DFT results

When the reaction [C2H2N3]* + Hf(NMe2)4 → NMe2* + [C2H2N3]Hf(NMe2)3* (Hf(NMe2)4 = tetrakis(dimethylamido)hafnium) at a full inhibitor layer of 1,2,4-triazole (bound by triazole + OH* → C2H2N3* + H2O; 4.2 per nm²), less one molecule per cell, on amorphous HfO2 with 6.7 OH per nm² (1.19 nm² cell, gas at 10 Pa) is calculated with transition-state theory on ωB97M-V//r2SCAN+rVV10 (remark: not checked against measurements; from a constrained structure, not a true saddle; one patch of a glass that a learned potential made; with estimated vibrations), the log10 of the first-order rate constant for reaction of the adsorbed species, in s⁻¹, at 250 °C is 1.3.

We ran GGA-PBEsol on ZrO₂ in the polar orthorhombic Pca2_1 phase ((111) film, biaxial strain ε = -3%, uniform switching, tetragonal pathway) (remark: the same calculation in r2SCAN+rVV10 missed its lab check; the tetragonal structure is distorted; real films switch at far lower fields) and found that its homogeneous-switching coercive field from the path's steepest slope, forward is 10.7 MV/cm and its intrinsic coercive field from the maximum slope of the switching path, backward is 10.7 MV/cm.

We ran LAK on r2SCAN geometries on a Zn atom (bonded to 4 O; to 5 O without the defect; 2.44 Å from the defect) at interstitial H (charge -1; as a hydroxyl; nearest metals Zn at 2.3 Å, Zn at 2.4 Å, Ga at 2.4 Å, Zn at 2.7 Å and Zn at 2.9 Å) in amorphous oxide with a metal composition of In:Ga:Zn = 1:3:6 (remark: such values missed their lab check; a learned potential made the glass; metals trap two of the electrons, and in HSE06 such forms are almost never as stable as charge +1) and found that its ⁶⁷Zn NMR quadrupolar coupling parameter C_Q is -21.3 MHz.

When the reaction P=O + HF → P(F)-OH of one molecule with one P=O bond in Si₂₈B₆P₄O₇₅ glass (a borophosphosilicate with Si, B and P in the atomic proportions 14:3:2) (at one 1.45 Å bond picked as typical, with the attacked P bonded to O at 1.45, O at 1.57, O at 1.57 and O at 1.58 Å, and the double bond's O to P at 1.45 Å, the 1st of 2 such) is calculated with PBE0-D3(BJ) on r2SCAN+rVV10 geometries (remark: the same calculation in r2SCAN+rVV10 missed its lab check on reaction energies; the glass is a bond-switching model), the E(product) − E(empty glass) − E(free molecule) is -0.08 eV.

When CO adsorbed on GaN(0001), with OH on three in four of the top Ga atoms and H2O on the rest (coverage 0.95 per nm², reacted: CHO2 (with OH from the surface, on Ga)) is calculated with rev-vdW-DF2//r2SCAN+rVV10 (remark: not checked against measurements; the slab has an unscreened polarization field; the surface is metastable, as it has a lower form; other products may be lower), the adsorption energy with surface reaction, referenced to the gas-phase molecule (exothermic negative) is -0.97 eV.

When H_{N} in β-Si₃N₄ (Wyckoff position 2c, coordinated by 3 Si at an average distance of 1.73 Å) is calculated with HSE (remark: the host's gap may be too narrow), the transition level (+2/0) above Ev is 2.03 eV, the transition level (+2/0) below Ec is 3.73 eV, the transition level (0/−2) above Ev is 4.37 eV and the transition level (0/−2) below Ec is 1.40 eV.

When the aqueous half-reaction [WO(OH)2(H2O)3]⁺ + e⁻ ⇌ [W(OH)4(H2O)2] is calculated with r2SCAN-D4/SMD//B3LYP-D4 with 12 explicit outer waters (remark: the method's mean absolute error on like measurements is 0.30 V), the standard electrode potential relative to the standard hydrogen electrode (SHE) is -1.15 V.

When an O atom (neighbours Zn at 1.97 Å (which has 4 O), Ga at 1.97 Å (5 O), Zn at 2.03 Å (5 O); 3.22 Å from the defect) at an O vacancy holding two H (charge 0; as two H on metals; the missing O was bonded to 2 Ga and 1 Zn; nearest metals Ga at 1.7 Å, Zn at 1.9 Å, Ga at 2.9 Å, Zn at 3.4 Å and Zn at 3.6 Å) in amorphous Ga-Zn oxide (Ga:Zn = 1:5) is calculated with LAK on r2SCAN geometries (remark: such values missed their lab check; a learned potential made the glass; includes a lasting rearrangement of the glass), the C_Q (e²qQ/h) of ¹⁷O is 5.25 MHz and the electric-field-gradient (EFG) asymmetry η is 0.41.

When the breaking of the Si–O linkage by HF in water for phosphosilicate glass modeled as the SiF₃-OPO(OH)₂ cluster (1 M etchant, 3 more waters treated explicitly, associative channel) is calculated with LC-ωPBE-D3(BJ)/SMD//B3LYP-D4 (remark: this method missed its lab check), the maximum Gibbs energy rise from the reactants or any minimum to a later transition state at 25 °C is 38.7 kJ mol⁻¹ and the log10 of the Eyring rate constant per bond (s⁻¹) at 25 °C and 1 M etchant is 6.0.

We ran PBE0-D3(BJ)//ωB97X-D3(BJ) on the CF₃CHF + CF₃ dissociation channel of the isolated CF₃CHFCF₃ molecule (parent molecule: 1,1,1,2,3,3,3-heptafluoropropane) (remark: not checked against measurements) and found that its BDE at 0 K is 3.72 eV.

We ran r2SCAN+rVV10 on H adsorbed on clean Al(100), coverage 6.3 nm⁻² (1.27 nm² supercell) and found that its pre-modification mean Bader charge of surface Al that becomes bonded to 1 added H is 0.00 e, its mean net atomic charge (Bader) after modification, surface Al with 1 added H neighbours is 0.51 e, its average initial length of the Al–Al back bonds left unbroken by the modification, for surface Al atoms that bond to 1 added H is 2.839 angstrom and its dbb(Al–Al), mean over intact back bonds, after modification, surface Al bonded to 1 added H is 2.831 angstrom.

When Pd₈In₂Se [#123] (DFT-r2SCAN optimised crystal structure) is calculated with HSE06 + Boltzmann transport with a constant relaxation time (remark: the same calculation in r2SCAN missed its lab check on Hall coefficients for a constant mean free path), the low-field ordinary Hall constant at 295 K for a field applied along the a direction (positive if hole-like) is 1.37 ×10⁻¹⁰ m³/C, the low-field ordinary RH (295 K, H ∥ c) is 2.77 ×10⁻¹⁰ m³/C and the direction-averaged ordinary low-field Hall coefficient RH at 295 K (negative for electrons) is 1.84 ×10⁻¹⁰ m³/C.

When the reaction AlHF* → AlF* + H* on Al/Ir-terminated IrAl(110) is calculated with optB88-vdW//rev-vdW-DF2 (remark: the same calculation in rev-vdW-DF2 missed its lab check; a bond is so stretched that an adsorbate may be little more than its pieces), the intrinsic activation energy of the surface step, from the adsorbed reactant is 0.14 eV.

We ran ωB97M-V/SMD//B3LYP-D4 on the aqueous cleavage of the Ga-O bond of [Ga(OH)3-OSi(OH)3]⁻ (a cluster model of a silicate of Ga) by HF with H3O⁺ (3 additional explicit water molecules, 1 M preassociated etchant, incoming ligand binds to the metal first) (remark: this method missed its lab check; includes the metal's uptake of water; the metal may hold too few waters; forms with a further bridge, which can be much lower, were left out) and found that its electronic energy of the reactant complex relative to the isolated reactants is -125.2 kJ mol⁻¹, its electronic energy of TS1 (Ga–F bond formation) relative to the isolated reactants is -101.2 kJ mol⁻¹, its ΔE_elec(separated reactants → IM1, bond unbroken, new metal-bound group other than H2O) is -150.3 kJ mol⁻¹, its ΔE(TS2, H transfer) relative to separated reactants is -115.7 kJ mol⁻¹, its electronic energy change from separated reactants to the second intermediate, in which the metal has gained a ligand other than water and the bond is still intact is -122.2 kJ mol⁻¹ and its third-step (Ga–O bond scission) transition-state electronic energy relative to the reactants at infinite separation is -114.0 kJ mol⁻¹.

We ran PBE0-D3(BJ) on the gas-phase reaction HfCp(NMe2)3 + H2O → Hf(NMe2)3(OH) + CpH (remark: not checked against measurements; the barrier from the reactants' complex may be much higher) and found that its one-step enthalpic barrier at 298 K, measured from the isolated reactants is 59.2 kJ mol⁻¹ and its ΔS‡ (298 K, 1 bar), one step, relative to separated reactants is -152 J/(mol K).

We ran rev-vdW-DF2 on the reaction Ta((CH3)3CN)(N(CH3)2)2* → Ta(N(CH3)2)2* + (CH3)3CN* on Al-terminated Al3Ta(110) (remark: the saddle has no imaginary mode on a rigid slab) and found that its transition-state Ta–N bond length for the bond being broken is 3.11 angstrom, its Bader charge on the adsorbate in the transition state (net) is -2.49 e and its ZPE correction to Ea,fwd is -0.03 eV.

When the N_{O}–Li_{Zn} center in InGaZnO₄ [#10] (Ga and Zn ordered in rows, charge -1, spin 1/2, on the O site with 2 Ga and 2 Zn at a mean 2.03 Å, about Cs symmetry, nucleus: N with 2 Ga at 1.90 Å and 1 Zn at 1.96 Å, part of the defect and with the most spin) is calculated with HSE, the PAW-sphere p spin population of the atom is 0.577 electrons.

When splitting of chemisorbed CH₂CHCHC into adsorbed CHCHCHC and a hydrogen adatom on Si-terminated NbSi₂(101̄2) is calculated with harmonic transition-state theory on rev-vdW-DF2 (remark: this method missed its lab check on barriers), the log10(kf/s⁻¹) at 200 °C is 6.3, the log10(kf/s⁻¹) at 300 °C is 7.5, the log10(kf/s⁻¹) at 400 °C is 8.4 and the lg(k_rev/s⁻¹) at 300 °C, site-normalised, unit coverages is 3.1.

We ran scalar-relativistic CCSD(T) on an isolated neutral Ni–Hf atom pair (lowest-energy electronic solution found, vs. two non-interacting atoms) (remark: not checked against measurements) and found that its interaction energy at a separation of 0.3 Å is 10960.5 eV, its interaction energy at a separation of 0.35 Å is 7230.7 eV and its interaction energy at a separation of 0.8 Å is 383.8 eV.

When a C atom (in C2H6Al; bonded to 3 H and Al) of reacted AlMe2Cl (split into C2H6Al (on Mo) and Cl (on Mo)) on bare Mo(110) (coverage 0.89 per nm²) is calculated with r2SCAN ΔSCF on r2SCAN+rVV10 geometries (remark: not checked against measurements; other products may be lower), the C 1s core-level shift with respect to C bound to 3 H and Al in gaseous dimethylaluminum chloride, after addition of the adsorbate-free surface work function is -2.02 eV, the initial-state part of the C 1s shift (relative to C bonded to 3 H and Al in gaseous AlMe2Cl, after adding the adsorbate-free surface's work function) is 0.08 eV and the final-state (screening) part of the C 1s shift (relative to C bonded to 3 H and Al in gaseous AlMe2Cl, after adding the adsorbate-free surface's work function) is -2.10 eV.

We ran optB88-vdW//rev-vdW-DF2 on the reaction Ru(CH3)(Cp)* → Ru(CH3)* + (Cp)* on Ru(0001) (remark: this method puts whole depositions too far uphill) and found that its reaction energy with each species adsorbed separately is -0.48 eV.

When the Si impurity on the (111) surface of Cu [#225] (Si adatom at an fcc hollow site on the terrace, unreconstructed vicinal (557) surface, A-type steps, terrace width 12.4 Å, one Si per 7.6 Å of step length) is calculated with GGA-PBEsol, the vertical distance above the unrelaxed terrace plane is 1.66 angstrom and the minimum Si-Cu distance is 2.27 angstrom.

We ran optB86b-vdW on r2SCAN geometries on Ti on Al's site in Al3Sc [Pm-3m] (remark: not checked against measurements) and found that its E_sol(Ti), μ_Ti = E_bulk(Ti), μ_Al = E_bulk(Al) is 0.71 eV.

When polar orthorhombic (Pca21) ZrO2 with Y on 6.25% of the cation sites and Nb on 6.25% of the cation sites ((001) film at -2% biaxial strain, one quasi-random Zr28Y2Nb2O64 cell, lowest unconstrained path found for polarization reversal in 32 formula units) is calculated with r2SCAN+rVV10, the average volume per cation in the transition-state structure is 33.18 Å³ and the calculated Eg (at the transition state) is 3.6 eV.

When the prereaction complex for HfCl₄(g) + Si(NH₂)₄(g) → Hf(NH₂)Cl₃(g) + SiCl(NH₂)₃(g) (singlet; second reactant: a molecular model of an amino group; surface modeled: silicon nitride) is calculated with ωB97X-D3(BJ), the relative entropy at 298 K and 1 bar (vs. separated reactants) is -174.3 J/(mol K), the length of the extra hafnium-nitrogen bond connecting the two reaction partners is 2.36 angstrom, the bond order (Mayer) of the additional Hf···N bonding interaction between the reactants is 0.43 and the Hirshfeld group charge Q of the atoms originating from the first reactant is -0.43 e.

When an O atom (of a hydroxyl; neighbours In at 2.18 Å (which has 5 O), In at 2.25 Å (5 O), In at 2.29 Å (6 O); H at 1.007 Å; 1.01 Å from the defect) at interstitial H (charge +1; as a hydroxyl; nearest metals In at 2.5 Å, In at 2.7 Å, In at 2.7 Å, Ga at 2.8 Å and Ga at 2.9 Å) in a-In-Ga-O (cation ratio In:Ga = 3:1) (1 eV line broadening, absolute energy scale set by the measured peak of ZnO) is calculated with r2SCAN with half a core hole (remark: not checked against measurements; a learned potential made the glass; includes a lasting rearrangement of the glass), the cross section at the 1st of 3 maxima in the O K-edge NEXAFS spectrum is 1.03 Mb, the σ_peak (O K-edge, 2nd of 3 peaks) is 1.37 Mb and the oxygen K-edge X-ray absorption cross section at peak 3 of 3 is 0.46 Mb.

When P6_3mc GaN with a substitutional Si_N concentration of 9.2×10²⁰ cm⁻³ (2.08% of N sites) (periodically repeated neutral dopants, lattice constants fixed at the undoped r2SCAN values, no SOC) is calculated with LAK on r2SCAN geometries (remark: not checked against measurements), the total moment μ_tot per dopant is 1 μB, the site-projected magnetic moment of Si is 0.18 μB and the mag. moment on the atoms bonded to Si is 0.16 μB.

We ran CCSD(T)//PBE0-D3(BJ) on the gas-phase reaction SnMe(NMe2)3 + NH3 → Sn(NH2)(NMe2)3 + CH4 (remark: not checked against measurements; the barrier from the reactants' complex may be much higher) and found that its one-step enthalpic barrier at 298 K, measured from the isolated reactants is 168.1 kJ mol⁻¹.

We ran HSE on Hf5ZnSb3 [P63/mcm] (r2SCAN structure) and found that its ballistic conductance per unit area across the (0001) plane is 0.269 ×10¹⁵ S/m², its ballistic conductance per unit area across the (101̄0) plane is 0.265 ×10¹⁵ S/m², its ballistic conductance per unit area across the (112̄0) plane is 0.267 ×10¹⁵ S/m² and its ballistic conductance per unit area across the (101̄1) plane is 0.285 ×10¹⁵ S/m².

When the reaction [C2H4O]H* + MoCl5 → [C2H4O]MoCl4* + HCl at a full inhibitor layer of ethanol (bound by EtOH → C2H5O* + ½ H2; 4.2 per nm²) on bare Pt(111) slab (1.67 nm² surface unit cell, gas-phase pressure of 10 Pa) is calculated with transition-state theory on rev-vdW-DF2//r2SCAN+rVV10 (remark: not checked against measurements; the reference layer relaxed to a lower form; with estimated vibrations), the Arrhenius activation energy of the reaction from the adsorbed state at 400 °C is 1.00 eV, the log10 of the first-order rate constant for reaction of the adsorbed species, in s⁻¹, at 400 °C is 5.7 and the log10 of the reactive uptake coefficient at 400 °C is -7.2.

We ran HSE06-D3(BJ)//r2SCAN+rVV10 on the reaction O-H* + SiMe(OMe)3 → O-SiMe(OMe)2* + MeOH (first ligand exchange) on amorphous SiO2 with 4.1 OH per nm² (1.45 nm² cell) (remark: r2SCAN+rVV10 missed its lab check on barriers; one patch of a glass that a learned potential made) and found that its ΔE‡ relative to the adsorbed reactants is 1.35 eV, its transition-state energy relative to the separated reactants is 0.03 eV, its ΔE‡_rev (adsorbed products → TS) is 1.30 eV and its overall ΔE‡ including the desorption step (greatest rise from any state to any that follows it) is 1.35 eV.

When the aqueous cleavage of the Si-O bond of Si(CH2NH2)(OH)2-OSiH3 (a cluster model of a low-k film or a silane's monolayer) by HF (3 further explicit waters, etchant at 1 mol/L, associative path) is calculated with PBE0-D3(BJ)/SMD//B3LYP-D4 (remark: this method missed its lab check), the complexation free energy at 25 °C (reactant complex minus separated reactants) is -59.0 kJ mol⁻¹, the ΔG of TS1 for Si-F bond formation at 25 °C with respect to the separate reactants is -24.0 kJ mol⁻¹, the ΔG(separated reactants → intermediate adduct) at 25 °C is -39.7 kJ mol⁻¹, the free energy of the second transition state (Si–O bond breaking) relative to the isolated reactants at 25 °C is -6.2 kJ mol⁻¹ and the Gibbs free energy of the product complex relative to the separated reactants at 25 °C is -38.9 kJ mol⁻¹.